First-principles data

## low-density amorphous structure of InGaZnO$_4$ at 5.53 grams per cubic centimetre, O atom (neighbours Ga at 1.84 Å (which has 4 O), Ga at 1.86 Å (4 O), Zn at 2.22 Å (5 O)), pristine structure from quench run 1, 1 eV line broadening, absolute energy scale set by the measured peak of ZnO
LAK with a full core hole on r2SCAN geometries results
remark: such values missed their lab check; a learned potential made the glass
onset of the O K-edge absorption (where the cross-section reaches 0.25 Mb): 532.32 eV
centroid of the O K-edge absorption (over 528 to 548 eV): 538.41 eV
peak energy of the O K-edge absorption (1st of 3 peaks): 534.9 eV
peak energy of the O K-edge absorption (2nd of 3 peaks): 540.0 eV
peak energy of the O K-edge absorption (3rd of 3 peaks): 546.1 eV

## amorphous In-Ga-Zn oxide (In:Ga:Zn = 5:1:3), O atom (neighbours Ga at 1.83 Å (which has 4 O), Zn at 1.96 Å (4 O), In at 2.19 Å (6 O), In at 2.40 Å (6 O)), defect-free, quenched sample 1, 1 eV broadening, energy scale calibrated to ZnO's measured peak
r2SCAN with half a core hole results
remark: such values missed their lab check; a learned potential made the glass
onset of the O K-edge absorption (where the cross-section reaches 0.25 Mb): 532.47 eV
centroid of the O K-edge absorption (over 528 to 548 eV): 538.87 eV
peak energy of the O K-edge absorption (1st of 3 peaks): 534.6 eV
peak energy of the O K-edge absorption (2nd of 3 peaks): 537.5 eV
peak energy of the O K-edge absorption (3rd of 3 peaks): 539.4 eV

## In$_2$O$_3$ with an amorphous structure, O atom (neighbours In at 2.10 Å (which has 5 O), In at 2.21 Å (6 O), In at 2.21 Å (6 O); 2.48 Å from the defect) at an O vacancy (charge +2; the missing O was bonded to 3 In; nearest metals In at 2.5 Å, In at 2.7 Å, In at 2.8 Å, In at 2.9 Å and In at 3.6 Å), 1 eV smearing, energy calibration from the experimental ZnO peak position
LAK with a full core hole on r2SCAN geometries results
remark: such values missed their lab check; a learned potential made the glass
onset of the O K-edge absorption (where the cross-section reaches 0.25 Mb): 530.49 eV
centroid of the O K-edge absorption (over 528 to 548 eV): 538.06 eV
peak energy of the O K-edge absorption (1st of 3 peaks): 533.2 eV
peak energy of the O K-edge absorption (2nd of 3 peaks): 538.4 eV
peak energy of the O K-edge absorption (3rd of 3 peaks): 541.8 eV

## amorphous InGaZnO_x (In/Ga/Zn molar ratio 5/1/6), O atom (neighbours Zn at 1.96 Å (which has 3 O), Zn at 1.97 Å (4 O), In at 2.11 Å (5 O), In at 2.16 Å (5 O); 2.71 Å from the defect) at an O vacancy (charge 0; the missing O was bonded to 2 In and 2 Zn; nearest metals Zn at 1.7 Å, In at 1.8 Å, In at 2.0 Å, Zn at 2.4 Å and Zn at 3.1 Å), 1 eV smearing, energy calibration from the experimental ZnO peak position
r2SCAN with half a core hole results
remark: such values missed their lab check; a learned potential made the glass
onset of the O K-edge absorption (where the cross-section reaches 0.25 Mb): 532.07 eV
centroid of the O K-edge absorption (over 528 to 548 eV): 538.47 eV
peak energy of the O K-edge absorption (1st of 5 peaks): 533.9 eV
peak energy of the O K-edge absorption (2nd of 5 peaks): 536.2 eV
peak energy of the O K-edge absorption (3rd of 5 peaks): 538.1 eV
peak energy of the O K-edge absorption (4th of 5 peaks): 541.0 eV

## amorphous InZnO_x (In/Zn = 1/1), O atom (neighbours In at 2.01 Å (which has 5 O), Zn at 2.08 Å (4 O), In at 2.12 Å (6 O), In at 2.38 Å (6 O)), pristine structure from quench run 2, 1 eV line broadening, absolute energy scale set by the measured peak of ZnO
LAK with a full core hole on r2SCAN geometries results
remark: such values missed their lab check; a learned potential made the glass
onset of the O K-edge absorption (where the cross-section reaches 0.25 Mb): 531.02 eV
centroid of the O K-edge absorption (over 528 to 548 eV): 538.41 eV
peak energy of the O K-edge absorption (1st of 3 peaks): 533.2 eV
peak energy of the O K-edge absorption (2nd of 3 peaks): 538.3 eV
peak energy of the O K-edge absorption (3rd of 3 peaks): 544.2 eV

## amorphous In-Ga-Zn oxide (In:Ga:Zn = 4:1:1), O atom (neighbours In at 2.06 Å (which has 6 O), In at 2.07 Å (5 O), In at 2.18 Å (6 O)), defect-free, quenched sample 1, 1 eV broadening, energy scale calibrated to ZnO's measured peak
r2SCAN with half a core hole results
remark: such values missed their lab check; a learned potential made the glass
onset of the O K-edge absorption (where the cross-section reaches 0.25 Mb): 530.89 eV
centroid of the O K-edge absorption (over 528 to 548 eV): 538.30 eV
peak energy of the O K-edge absorption (1st of 3 peaks): 533.5 eV
peak energy of the O K-edge absorption (2nd of 3 peaks): 537.2 eV
peak energy of the O K-edge absorption (3rd of 3 peaks): 539.8 eV

## amorphous InGaO_x (In/Ga = 1/1), O atom (neighbours Ga at 1.85 Å (which has 4 O), Ga at 1.91 Å (4 O), Ga at 1.91 Å (4 O)), pristine structure from quench run 2, 1 eV line broadening, absolute energy scale set by the measured peak of ZnO
r2SCAN with half a core hole results
remark: such values missed their lab check; a learned potential made the glass
onset of the O K-edge absorption (where the cross-section reaches 0.25 Mb): 533.30 eV
centroid of the O K-edge absorption (over 528 to 548 eV): 539.16 eV
peak energy of the O K-edge absorption (1st of 2 peaks): 536.0 eV
peak energy of the O K-edge absorption (2nd of 2 peaks): 544.7 eV

## amorphous InGaZnO_x (In/Ga/Zn molar ratio 2/1/1), O atom (neighbours Zn at 1.99 Å (which has 4 O), Ga at 2.03 Å (5 O), In at 2.13 Å (5 O), In at 2.15 Å (5 O)), pristine structure from quench run 1, 1 eV line broadening, absolute energy scale set by the measured peak of ZnO
r2SCAN with half a core hole results
remark: such values missed their lab check; a learned potential made the glass
onset of the O K-edge absorption (where the cross-section reaches 0.25 Mb): 531.99 eV
centroid of the O K-edge absorption (over 528 to 548 eV): 538.75 eV
peak energy of the O K-edge absorption (1st of 4 peaks): 534.6 eV
peak energy of the O K-edge absorption (2nd of 4 peaks): 539.1 eV
peak energy of the O K-edge absorption (3rd of 4 peaks): 541.4 eV
peak energy of the O K-edge absorption (4th of 4 peaks): 546.5 eV

## amorphous InGaZnO_x (In/Ga/Zn molar ratio 10/1/1), O atom (neighbours Zn at 2.02 Å (which has 5 O), In at 2.12 Å (5 O), In at 2.19 Å (6 O), In at 2.23 Å (6 O); 2.54 Å from the defect) at an O vacancy (charge 0; the missing O was bonded to 4 In; nearest metals In at 1.7 Å, In at 2.3 Å, In at 2.6 Å, In at 2.7 Å and Ga at 3.4 Å), 1 eV smearing, energy calibration from the experimental ZnO peak position
r2SCAN with a full core hole results
remark: such values missed their lab check; a learned potential made the glass; it may ionize in a larger cell
onset of the O K-edge absorption (where the cross-section reaches 0.25 Mb): 531.36 eV
centroid of the O K-edge absorption (over 528 to 548 eV): 538.43 eV
peak energy of the O K-edge absorption (1st of 4 peaks): 532.6 eV
peak energy of the O K-edge absorption (2nd of 4 peaks): 534.7 eV
peak energy of the O K-edge absorption (3rd of 4 peaks): 539.6 eV
peak energy of the O K-edge absorption (4th of 4 peaks): 544.2 eV

## amorphous InGaZnO_x (In/Ga/Zn molar ratio 1/3/6), O atom (neighbours Ga at 1.85 Å (which has 4 O), Zn at 1.93 Å (4 O), Zn at 1.99 Å (4 O), Zn at 2.13 Å (4 O)), pristine structure from quench run 4, 1 eV line broadening, absolute energy scale set by the measured peak of ZnO
r2SCAN with a full core hole results
remark: such values missed their lab check; a learned potential made the glass
onset of the O K-edge absorption (where the cross-section reaches 0.25 Mb): 532.86 eV
centroid of the O K-edge absorption (over 528 to 548 eV): 538.56 eV
peak energy of the O K-edge absorption (1st of 2 peaks): 535.3 eV
peak energy of the O K-edge absorption (2nd of 2 peaks): 537.3 eV

## amorphous InGaO_x (In/Ga = 3/1), O atom (neighbours Ga at 1.88 Å (which has 4 O), Ga at 1.94 Å (5 O), In at 2.12 Å (5 O); 2.93 Å from the defect) at an O vacancy (charge 0; the missing O was bonded to 3 In and 1 Ga; nearest metals Ga at 1.6 Å, In at 1.9 Å, In at 2.4 Å, In at 2.5 Å and In at 3.7 Å), 1 eV smearing, energy calibration from the experimental ZnO peak position
LAK with a full core hole on r2SCAN geometries results
remark: such values missed their lab check; a learned potential made the glass
onset of the O K-edge absorption (where the cross-section reaches 0.25 Mb): 531.40 eV
centroid of the O K-edge absorption (over 528 to 548 eV): 539.16 eV
peak energy of the O K-edge absorption (1st of 5 peaks): 532.8 eV
peak energy of the O K-edge absorption (2nd of 5 peaks): 534.7 eV
peak energy of the O K-edge absorption (3rd of 5 peaks): 539.7 eV
peak energy of the O K-edge absorption (4th of 5 peaks): 541.6 eV

## amorphous In-Ga-Zn oxide (In:Ga:Zn = 1:1:4), O atom (of a hydroxyl; neighbours Ga at 1.90 Å (which has 4 O), Zn at 2.04 Å (4 O); H at 0.981 Å; 0.98 Å from the defect) at interstitial H (charge +1; as a hydroxyl; nearest metals Ga at 2.4 Å, Zn at 2.6 Å, In at 2.6 Å, Ga at 3.1 Å and Ga at 3.5 Å), 1 eV broadening, energy scale calibrated to ZnO's measured peak
r2SCAN with half a core hole results
remark: such values missed their lab check; a learned potential made the glass
onset of the O K-edge absorption (where the cross-section reaches 0.25 Mb): 534.08 eV
centroid of the O K-edge absorption (over 528 to 548 eV): 540.06 eV
peak energy of the O K-edge absorption (1st of 2 peaks): 538.8 eV
peak energy of the O K-edge absorption (2nd of 2 peaks): 546.4 eV

## amorphous In-Zn oxide (In:Zn = 1:3), O atom (neighbours Zn at 1.94 Å (which has 5 O), In at 2.08 Å (5 O), In at 2.16 Å (6 O)), defect-free, quenched sample 2, 1 eV broadening, energy scale calibrated to ZnO's measured peak
LAK with a full core hole on r2SCAN geometries results
remark: such values missed their lab check; a learned potential made the glass
onset of the O K-edge absorption (where the cross-section reaches 0.25 Mb): 531.44 eV
centroid of the O K-edge absorption (over 528 to 548 eV): 538.11 eV
peak energy of the O K-edge absorption (1st of 3 peaks): 533.2 eV
peak energy of the O K-edge absorption (2nd of 3 peaks): 535.3 eV
peak energy of the O K-edge absorption (3rd of 3 peaks): 545.8 eV